Computed values

Cd4SSe2Te in No. 25 by mBEEF => electron effective mass 0.12 m_e